According to ωB97X-D3(BJ), the gas-phase silylation TS for Al(CH<sub>3</sub>)<sub>3</sub> + Si<sub>2</sub>Cl<sub>6</sub> → Al(SiCl<sub>3</sub>)(CH<sub>3</sub>)<sub>2</sub> + SiCl<sub>3</sub>CH<sub>3</sub> (singlet path) has a magnitude of the imaginary frequency of 135 cm-1, a Al-Cl distance (additional bond between the two reactants) of 2.44 Å, a Al-Cl Mayer bond order (additional bond between the two reactants) of 0.43 and a total Hirshfeld charge on the first reactant's atoms of 0.04 e.

According to ωB97X-D3(BJ), the transition state of the gas-phase protolysis Cu(iPr-amd) + HN(CH3)2 → Cu(N(CH3)2) + HiPr-amd (singlet path; HiPr-amd: N,N'-diisopropylacetamidine, iPr-amd: N,N'-diisopropylacetamidinate) has a magnitude of the imaginary frequency of 1254 cm-1 and a total Hirshfeld charge on the first reactant's atoms of 0.14 e.

At the ωB97X-V level, the transition state of the gas-phase silylation Ni(tmeda)Cl2 + SiHCl3 → Ni(SiCl3)(tmeda)Cl + HCl (triplet path; tmeda: tetramethylethylenediamine) shows a magnitude of the imaginary frequency of 252 cm-1, a Ni-H distance (additional bond between the two reactants) of 1.90 Å, a Ni-H Mayer bond order (additional bond between the two reactants) of 0.14, a total Hirshfeld charge on the first reactant's atoms of 0.20 e and a net spin population on the first reactant's atoms of 1.88.

According to ωB97X-D3(BJ), the transition state of the gas-phase protolysis NbCp(CO)4 + N2H4 → Nb(NH2NH)(CO)4 + CpH (singlet path) has a magnitude of the imaginary frequency of 1049 cm-1 and a total Hirshfeld charge on the first reactant's atoms of -0.10 e.

At the ωB97X-D3(BJ) level, the Pt(CH<sub>2</sub>CHCH<sub>2</sub>)<sub>2</sub> + HI → Pt(CH<sub>2</sub>CHCH<sub>2</sub>)I + CH<sub>3</sub>CHCH<sub>2</sub> TS (protolysis, gas phase) (singlet path, step 1 of 2) shows a magnitude of the imaginary frequency of 157 cm-1, a Pt-H distance (additional bond between the two reactants) of 1.64 Å, a Pt-H Mayer bond order (additional bond between the two reactants) of 0.48 and a total Hirshfeld charge on the first reactant's atoms of 0.20 e.

According to ωB97X-D3(BJ), the transition state of the gas-phase addition OsO4 + HF → OsO3(OH)F (singlet path) has a magnitude of the imaginary frequency of 943 cm-1 and a total Hirshfeld charge on the first reactant's atoms of 0.12 e.

At the ωB97X-D3(BJ) level, the transition state of the gas-phase protolysis Al(CH3)3 + PH3 → Al(CH3)2(PH2) + CH4 (singlet path) shows a magnitude of the imaginary frequency of 1278 cm-1, a Al-H distance (additional bond between the two reactants) of 1.72 Å, a Al-H Mayer bond order (additional bond between the two reactants) of 0.23 and a total Hirshfeld charge on the first reactant's atoms of 0.00 e.

At the ωB97X-D3(BJ) level, the SiH(CH<sub>3</sub>)(OCH<sub>3</sub>)<sub>2</sub> + CH<sub>3</sub>OH → SiH(OCH<sub>3</sub>)<sub>3</sub> + CH<sub>4</sub> TS (protolysis, gas phase) (singlet path) shows a magnitude of the imaginary frequency of 1270 cm-1, a Si-H distance (additional bond between the two reactants) of 1.84 Å, a Si-H Mayer bond order (additional bond between the two reactants) of 0.15 and a total Hirshfeld charge on the first reactant's atoms of -0.11 e.

At the ωB97X-D3(BJ) level, the transition state of the gas-phase reaction CoCp2 + SiF(OSiH3)3 → CoCpF + Si(OSiH3)3(cyclo[CHCHCHCHCH]) (quartet path; second reactant: a molecular model of a fluoride; surface modeled: silica) shows a magnitude of the imaginary frequency of 64 cm-1, a total Hirshfeld charge on the first reactant's atoms of 0.34 e and a net spin population on the first reactant's atoms of 2.95.

According to ωB97X-D3(BJ), the TaF<sub>5</sub> + CH<sub>3</sub>CH<sub>2</sub>OH → Ta(CH<sub>3</sub>CH<sub>2</sub>O)F<sub>4</sub> + HF TS (protolysis, gas phase) (singlet path) has a magnitude of the imaginary frequency of 266 cm-1 and a total Hirshfeld charge on the first reactant's atoms of -0.10 e.

At the ωB97X-D3(BJ) level, the gas-phase insertion transition state [SiH(CH<sub>3</sub>)<sub>3</sub>···SiCl<sub>2</sub>]‡ leading to CH<sub>3</sub>Si(CH<sub>3</sub>)<sub>2</sub>SiHCl<sub>2</sub> (singlet path) shows a magnitude of the imaginary frequency of 353 cm-1 and a total Hirshfeld charge on the first reactant's atoms of 0.16 e.

According to ωB97X-D3(BJ), the transition state of the gas-phase oxygen transfer Ir(EtCp)(CO) + N2O → IrO(EtCp)(CO) + N2 (singlet path, step 2 of 2) has a magnitude of the imaginary frequency of 329 cm-1, a Ir-N distance (additional bond between the two reactants) of 1.97 Å, a Ir-N Mayer bond order (additional bond between the two reactants) of 0.61 and a total Hirshfeld charge on the first reactant's atoms of 0.48 e.